First-principles data

| crystal | symmetry | system | functional | remark | result |
|---|---|---|---|---|---|
| SrVP2O8 | C2/m | - | PBEsol | - | length of lattice vector a 7.991 Å; unit cell dimension b 5.196 Å; unit-cell edge length c 7.301 Å |
| AgBi2F8 | C2/m | neutral Bi vacancy (VBi), 33-atom supercell | r2SCAN | doubtful: the average over energy may be far from the value at the Fermi level itself, and can even change the other way | DOS near EF (about ±0.4 eV) 0.176 states/eV per atom |
| TiNbAl6 | P4/mmm | - | AM05 | - | DOS near EF (about ±0.4 eV) 0.583 states/eV per atom |
| wurtzite GaP | P63mc | Fe substituting for Ga, 1 in 18 | DD-PBE0 | - | calculated highest occupied to lowest unoccupied eigenvalue gap 0.739 eV; total magnetic moment per cell 1 μB; largest local magnetic moment (spin contribution) 1.592 μB |
| CoCuSn4 | - | (11-20)-oriented film, parent-cubic {110} orientation, thickness of about 9 Å, with replacement of the outermost tin by indium | PBEsol | - | average nearest-neighbor distance ⟨dNN⟩ 2.603 Å; distance between the outermost atomic planes 6.822 Å; first-neighbor distance from a substitutional site to the film's host atoms 2.594 Å |
| ZnIn2S4 | P-42m | - | v2-sregTM | - | effective mass of electrons 0.20 m₀ |
| Pb3SnS4 | Amm2 | Br replacing S (BrS) (next to 3 Pb and 2 Sn), 1/12 substitution | PET-OMat-S (machine-learned potential) | doubtful: it includes the strain energy of another functional's geometry | substitution energy -0.30 eV |
| Ba2MgB2O6 | R-3m | - | r²SCAN+D3(BJ)-ATM | - | calculated largest spacing between adjacent energy levels near the Fermi level 5.634 eV; calculated highest occupied to lowest unoccupied eigenvalue gap 5.634 eV |
| TaWN | P31m | - | HSE06 | - | DOS near EF (about ±0.2 eV) 0.347 states/eV per atom |
| (101)-oriented ordered CoIn0.2Al0.8 surface | P4/mmm | 8.4 Å thick film | r2SCAN | - | γ_surf 2.18 J/m2 |
| ordered W0.5Mo0.5S0.5Se1.5 | Pmc2_1 | - | rVV10 | - | lowest optical phonon frequency at Γ (imaginary shown as negative) 22.69 cm-1 |
| Nb3Rh | Pm-3n | Hf replacing Nb (HfNb), 1/24 substitution | LDA | doubtful: it includes the strain energy of another functional's geometry | substitution energy -0.33 eV |
| CoNi3Si4 | R3 | neutral Ni-on-Si antisite (NiSi) (next to 2 Co, 5 Ni and 6 Si), 32-atom supercell | HSE06 | - | DOS near EF (about ±0.4 eV) 0.251 states/eV per atom |
| ordered Ge1.5Si1.5C2 | Imm2 | P replacing Ge (PGe) (site 1 of 3), 1/15 substitution | r2SCAN | - | substitution energy 0.88 eV |
| (100)-oriented PtAg2 surface | P2/m | 20.8 Å thick film | r²SCAN+SOC | doubtful: it includes the strain energy of another functional's geometry | γ_surf 1.09 J/m2 |
| (11-20)-oriented Ru3RhCo3 surface | R3m | 3.9 Å thick film | PBEsol | - | γ_surf 2.97 J/m2 |